HISS predicts that interstitial H near the Al2SiO5/GaN(0001) interface (interface 1: amorphous Al2SiO5 on the (0001) Ga-terminated face of GaN, site 1.8 Å into the Al2SiO5, bonded to 1 O at q = +1, to 1 Si at q = -1) (remark: one site in one model; a metastable level in HSE06; includes a wider rearrangement of the stack; the H stays a proton, with its electrons on the stack's own atoms; not converged with the cell's size; the same calculation in HSE06 missed its lab check) has an ε(0/-1) − E_VBM, GaN of 1.43 eV.
PBEsol ΔSCF on HSE06 geometries gives a Si atom (bonded to 3 Si at 2.37 to 2.43 Å; 3.6 Å from the defect's centre; 9.3 Å into the Si from the other interface) at a Si vacancy (charge -2; 9.3 Å into the Si from the interface) in a stack of Si3N4 on (001)-oriented Si (remark: atoms' shifts narrowly missed their lab check; one small model of the interface; the frozen core made Si's shifts 12% too large in test molecules) a total minus initial-state Si 2p binding energy shift, both relative to the interior average of the defect-free Si of -0.21 eV.
PBE0-D3(BJ)/SMD//B3LYP-D4 predicts that the Si–Si bond-breaking reaction between HF2⁻ and Si(SiH3)(SnH3)(OH)-SiH3, a cluster model for SiGeSn, in water (3 extra explicit H2O, [etchant] = 1 M, associative pathway) (remark: this method missed its lab check) has a ΔG of the first intermediate (adduct) vs. separated reactants at 25 °C of 27.6 kJ mol⁻¹, a G(INT2) − G(separated reactants) at 25 °C (bond broken, new group on the center) of 75.7 kJ mol⁻¹, a Gibbs energy ΔG of transition state 3 (hydrogen transfer step) with respect to infinitely separated reactants at 25 °C of 75.8 kJ mol⁻¹ and a G(product complex) − G(separated reactants) at 25 °C of -58.0 kJ mol⁻¹.
r2SCAN+rVV10 on rescaled rev-vdW-DF2 geometries predicts that one antimony atom incorporated substitutionally on the tantalum sublattice 0.9 Å beneath the epsilon-TaN(10-11) surface terminated by nitrogen (Sb moves off-site on relaxation) (remark: the same calculation in rev-vdW-DF2 missed its lab check on pure metals; metastable, as a structure with a displaced host atom lies lower) has a substitutional impurity formation energy (μ_Sb set by gaseous SbH3 minus 3/2 H2, μ_Ta by bulk solid Ta) of 1.23 eV and an E_seg (vs. equivalent site 3.3 Å deep, negative when this site is preferred) of -2.51 eV.
binary-encounter-Bethe (BEB) theory on G0W0 levels//ωB97X-D3(BJ) gives gaseous ZnI2 (name: zinc diiodide) (remark: not checked against measurements) a total electron impact ionisation cross-section at 10 eV of 0.00100 Å², a total electron impact ionisation cross-section at 12 eV of 1.44 Å², a total electron impact ionisation cross-section at 15 eV of 4.09 Å², a total electron impact ionisation cross-section at 20 eV of 7.41 Å², a total electron impact ionisation cross-section at 30 eV of 11.3 Å² and a total electron impact ionisation cross-section at 50 eV of 13.5 Å².
r²SCAN gives an O atom (bonded to 3 In and 1 Zn; 3.23 Å from the defect) at an O vacancy holding one H (charge +1; as H on metal; the missing O was bonded to 1 In and 3 Zn; nearest metals Zn at 1.8 Å, Zn at 2.0 Å, In at 2.4 Å, Zn at 2.5 Å and Zn at 3.0 Å) in amorphous In-Zn oxide (In:Zn = 1:3) (remark: such values missed their lab check; a learned potential made the glass; the sign means little, as η is near 1) a C_Q (e²qQ/h) of ¹⁷O of -1.89 MHz and a quadrupolar asymmetry parameter ηQ of 0.97.
r2SCAN with HSE06 band edges gives gold substituting for cadmium (Au(Cd)) in zinc-blende CdS (at the chemical-potential limit giving the lowest formation energy, Δμ(Au) = -0.08 eV, Δμ(Cd) = -1.44 eV (elemental references)) (remark: not checked against measurements) an E_form at the VBM (q = +2) of 1.12 eV.
HSE06-D3(BJ)//r2SCAN+rVV10 gives the etch step *Ga + *AsH2 + HF(g) → *Ga-F + AsH3(g) (HF turning AsH2 into AsH3; once the site has reacted with 2 HF) on bare GaAs(110) (1.35 nm² cell) (remark: not checked against measurements) an activation energy from the adsorbed state of 0.12 eV, an ETS (relative to separated reactants) of -0.26 eV and a reverse barrier from the adsorbed products of 0.42 eV.
rev-vdW-DF2//r2SCAN+rVV10 predicts that the reaction GaCH3* → Ga* + CH3* (decomposition of an adsorbed fragment; the group's CH3 moves to a surface Ge atom that is three or more bonds from its site) bridging neighbouring atoms of two dimers in one row (Ge and Ge) on otherwise clean Ge(001)-2×1 (2.56 nm² cell) (remark: not checked against measurements) has a reaction energy ΔE of -0.39 eV and a ΔE to the best-site product found of -0.75 eV.
rev-vdW-DF2 gives the reaction Co(Me-amd)2(g) + 2 HCHO(g) → Co(s) + 2 C2H2(g) + 4 HCN(g) + 2 CO(g) + 7 H2(g) (Me-amd: N,N'-dimethylacetamidinate) (remark: this method missed its lab check, putting depositions too far uphill) a ΔEel for the reaction of 12.04 eV, a reaction free energy ΔG(T = 200 °C, pi = 1 bar for each gas) of 2.36 eV, a reaction free energy ΔG(T = 300 °C, pi = 1 bar for each gas) of 0.73 eV and a reaction free energy ΔG(T = 400 °C, pi = 1 bar for each gas) of -0.91 eV.
PBE0-D3(BJ)/SMD//B3LYP-D4 predicts that Hf–O bond cleavage in HfF3-OHf(OH)3 (a cluster model of HfO2) by H2O2 in aqueous solution with the reagent's O–O bond left intact (3 additional explicit waters, etchant concentration 1 mol/L, via initial coordination of the entering group to the metal) (remark: this method missed its lab check; includes the metal's uptake of water; the metal may hold too few waters; forms with a further bridge, which can be much lower, were left out) has a relative Gibbs energy of TS4 (Hf-O bond breaking, 25 °C, separated reactants set to zero) of -56.9 kJ mol⁻¹ and a G(product complex) − G(separated reactants) at 25 °C of -85.9 kJ mol⁻¹.
r²SCAN predicts that interstitial B at the core of the pure-edge Lomer dislocation with Si core atoms in C1 Si1 [No. 216] (Burgers vector 1/2⟨110⟩, line along ⟨110⟩, glide plane (001), core structure: 5/7 ring, one defect per 12.3 Å of line) (remark: the crystal between the cell's cores is strongly sheared) has a shortest interatomic distance to B at the core in charge state +1 of 1.38 Å, a net atomic charge of B at the dislocation core from Löwdin population analysis, charge state +1 of 0.04 e, a distance of the lowest-energy site from the dislocation core centre, charge state +1 of 0.9 Å and a Voronoi excess volume, before segregation, of its most favourable core site at charge +1 of 15.2 %.
CCSD(T)//ωB97X-D3(BJ) predicts that the gas-phase dissociation BMe3(thf) → BMe2(thf) + CH3 (thf: tetrahydrofuran) (remark: not checked against measurements) has a 0 K bond dissociation energy of 4.23 eV.
GGA-PBEsol predicts that Ce-doped wurtzite ZnO with Ce on 4.17% of cation sites and charge-compensating vacancies on 4.17% of cation sites (zero external stress, single Zn44Ce2O48 SQS cell, concerted ferroelectric switching via layered hexagonal geometry) (remark: the same calculation in r2SCAN+rVV10 missed its lab check; includes an atom's hop to another site; real films switch at far lower fields) has an intrinsic coercive field for forward switching, from the steepest slope of the energy path of 18.0 MV/cm and an Ec (intrinsic, max. path slope, backward) of 18.0 MV/cm.
CCSD(T)//ωB97X-D3(BJ) predicts that the gas-phase proton-transfer reaction WBr3I2 + HI → WBr2I3 + HBr (remark: the same calculation in ωB97M-V missed its lab check on transition metals' reaction enthalpies; strong spin-orbit coupling is left out) has an enthalpy change of the reaction at 298 K of 1.5 kJ mol⁻¹.
r²SCAN predicts that an O atom (bonded to 4 Zn; 2.61 Å from the defect) at an O vacancy with one H 2.3 Å away (charge +1; as H on metal; the missing O was bonded to 1 In, 1 Ga and 2 Zn; the metals nearest to the vacant site are Ga at 2.0 Å, Zn at 2.2 Å, Zn at 2.4 Å, In at 3.0 Å and Ga at 3.1 Å) in amorphous-phase InGaZnO4 (remark: not checked against measurements; a learned potential made the glass; without the cell's charged background, about 0.2 eV higher per unit of positive charge; with the core hole its sign may differ) has an initial-state O 1s core-level binding energy shift relative to the O average in the defect-free film of 0.30 eV and an initial-state contribution to the O 1s binding energy shift, referenced to the same atom with no defect present of 0.20 eV.
r²SCAN gives migration of silicon in the plane of the coincidence interface between Cu(111) and the N-terminated (111) face of TiN (surface cell ratio 4:3, misorientation 30°, ε1 = -2.4% and ε2 = -2.4% in TiN) (remark: this method missed its lab check; an idealized interface) a ΔE_seg (reference: most stable solute site in bulk Cu, negative = segregation favored) of -0.25 eV.
RPBE//rev-vdW-DF2 predicts that CH2CH2OH adsorbate on Ru(0001) predosed with 0.6 p-cymene per square nanometre (1.59 nm² cell, cymene: p-cymene) (remark: the same calculation in rev-vdW-DF2 missed its lab check on clean surfaces; the clean surface's cell may differ in width) has an adsorption energy difference from the bare surface (positive if weaker) of 0.13 eV.
r2SCAN+rVV10 predicts that a single O adatom on monolayer 1T-PtS2 (remark: this method missed its lab check on barriers) has a hopping diffusion barrier E_hop along the lowest-barrier direction of 2.482 eV.
RPBE + dilute-defect thermodynamics predicts that one added atom of silicon in Rh1 Si1 [No. 198] (occupying a Rh site after displacing its Rh atom) (remark: not checked against measurements; a host atom left its site as it relaxed; may not be converged with the cell's size) has an effective E_f of the defect in stoichiometric material at low T of 4.53 eV.
harmonic transition-state theory on optB88-vdW//rev-vdW-DF2 predicts that the reaction Hf(CH3O)(MeCp)2(CH3)* + H* → Hf(CH3O)(MeCp)2* + CH4* on Hf/N-terminated HfN(100) (remark: the same calculation in rev-vdW-DF2 missed its lab check on barriers; the barrier may be far too high, as the path may not begin at the reactant's lowest pose) has a log10 of the forward rate coefficient in s⁻¹ per surface site at 200 °C, for unit coverages of the reactants of -14.6, a log10 of the forward rate coefficient in s⁻¹ per surface site at 300 °C, for unit coverages of the reactants of -10.0, a log10 of the forward rate coefficient in s⁻¹ per surface site at 400 °C, for unit coverages of the reactants of -6.8 and a log10(k_rev/s⁻¹) at 300 °C, per site at unit coverages of -7.8.
RPBE//r2SCAN+rVV10 gives the etch step *Al + *OH + HCl(g) + H2O(g) → *Al-Cl + H2O(g) + H2O(g) (HCl turning OH into H2O, with H2O as the proton's relay) on hydroxylated α-Al2O3(1-102) with 4.1 terminal and 4.1 bridging OH per nm² (1.22 nm² surface cell) (remark: not checked against measurements; the path is probably at a poor site) a reaction energy ΔEr (free reactants → free products) of 0.07 eV and a ΔE (separated reactants → adsorbed products) of -0.94 eV.
HSE06 on r2SCAN geometries gives 4H-SiC (space group P6₃mc) in which Be replaces 6.25% of the C atoms (3.0×10²¹ cm⁻³) (uncharged dopants in a regular array, each on a quasi-cubic site next to 4 silicon atoms, r2SCAN lattice as before doping, 3m symmetry at the dopant, SOC ignored) (remark: not checked against measurements) a theoretical bandgap of the undoped material of 3.137 eV.
LAK on r2SCAN geometries gives a Ga atom (bonded to 4 O; 3.24 Å from the defect) at an O vacancy holding two H (charge 0; as two H on metals; the missing O was bonded to 2 Ga and 1 Zn; nearest metals Ga at 1.8 Å, Ga at 2.1 Å, Zn at 2.1 Å, Ga at 3.5 Å and Zn at 3.7 Å) in amorphous GaZnO_x (Ga/Zn = 1/1) (remark: such values missed their lab check; a learned potential made the glass) a C_Q(⁷¹Ga) of -15.4 MHz.
harmonic transition-state theory on rev-vdW-DF2 predicts that the elementary step *SiBr2CH3 → *SiBrCH3 + *Br on tetragonal-phase MoSi2(110) with mixed Mo/Si termination (remark: this method missed its lab check on barriers; no saddle, and the path may rise further) has a log10 kf(200 °C) in s⁻¹ of 11.4, a log10 kf(300 °C) in s⁻¹ of 11.7, a log10 kf(400 °C) in s⁻¹ of 11.9 and a log10(k_rev/s⁻¹) at 300 °C, per site at unit coverages of 12.3.
transition-state theory on r2SCAN+rVV10 gives a single In atom adsorbed on the H-passivated Si(100)-2×1 surface with one H per dimer atom (remark: this method missed its lab check on barriers; may depend on the cell and k-mesh) a rate constant k_hop(25 °C) per path, easiest direction of 2.6e+07 s⁻¹, a rate constant k_hop(100 °C) per path, easiest direction of 2e+08 s⁻¹, a rate constant k_hop(250 °C) per path, easiest direction of 2.1e+09 s⁻¹ and a rate constant k_hop(400 °C) per path, easiest direction of 7.5e+09 s⁻¹.
r²SCAN gives B migration by the interstitial mechanism in zinc-blende ZnS [F-43m] (path: the lowest for long-range travel, charge -1) (remark: a rival form or path lies close; not checked against measurements) a lowest principal component of the activation elastic dipole tensor, transition state minus the orientation average of the ground state (positive if the crystal expands) of -7.1 eV, a ΔP2 (ΔP1 ≤ ΔP2 ≤ ΔP3), principal values of the saddle-point elastic dipole minus the orientation-averaged ground-state dipole, positive = expansive of -1.3 eV and a largest principal value of the saddle-point elastic dipole tensor relative to the orientationally averaged ground-state dipole tensor (positive for lattice expansion) of 6.6 eV.
HSE predicts that a Si vacancy near the Al2O3/Si(001) interface (4.6 Å into the Si from interface 2, the lower (001) face of Si against Al2O3, at a site bonded to 4 Si) (remark: one site in one model; this method missed its lab check) has an A_iso(29Si) of the atom with the highest spin population, q = -3 of -724.8 MHz.
DD-PBE0 on HSE06 geometries gives B on Si's site next to F on O's site in Si2N2O [Cmc21] (charge -1, spin 1/2, about C1 symmetry, nucleus: B with 3 N at 1.47 to 1.49 Å, part of the defect, 3.5 Å from the atom with the most spin) (remark: this charge is never the stable one) an a_iso(¹¹B) of -0.63 MHz, a dipolar hyperfine coupling T of ¹¹B (A∥ = a_iso + 2T) of 0.93 MHz, a ¹¹B nuclear quadrupole coupling eQV_zz/h of 3.41 MHz and a net spin within the atom's Voronoi cell of 0.021 electrons.
binary-encounter-Bethe (BEB) theory on Hartree-Fock orbitals with an ωB97M-V threshold gives gaseous SiF3(OMe) (name: trifluoro(methoxy)silane) (remark: this method missed its lab check) a maximum total electron-impact ionization cross section of 8.54 Å².
r²SCAN predicts that the 10 non-hydroxyl O atoms (those within 4 Å of the defect) at interstitial H (charge -1; as a hydroxyl; nearest metals Ga at 2.2 Å, Ga at 2.5 Å, Zn at 2.6 Å, Zn at 2.6 Å and Zn at 2.9 Å) in amorphous GaZnO_x (Ga/Zn = 1/5) (remark: not checked against measurements; a learned potential made the glass; it may ionize in a larger cell; metals trap two of the electrons, and in HSE06 such forms are almost never as stable as charge +1; without the cell's charged background, about 0.2 eV higher per unit of positive charge) has an average O 1s XPS binding-energy shift (initial-state approximation, referenced to the same atoms without the defect) of -0.07 eV.
DD-PBE0 on HSE06 geometries predicts that aluminum substituting for hafnium adjacent to tantalum substituting for hafnium (Al(Hf)–Ta(Hf)) in ferroelectric orthorhombic HfO2 (q = -1, S = 1/2, approximately C1 symmetry) (remark: the electron may be partly the host's own) has a combined contribution of all aluminum atoms to the net spin magnetisation of 0.00 electrons, a combined contribution of all hafnium atoms to the net spin magnetisation of 0.06 electrons, a combined contribution of all oxygen atoms to the net spin magnetisation of 0.23 electrons and a combined contribution of all tantalum atoms to the net spin magnetisation of 0.70 electrons.